Computed values

PbB₂Se₂S₂ in C2; DFT-LDA; mean atomic volume: 19.5 Å3/atom
AgZnAu₄Cd₂Ba₂ in C222; MACE-MPA-0 (machine-learned potential); mean atomic volume: 25.5 Å3/atom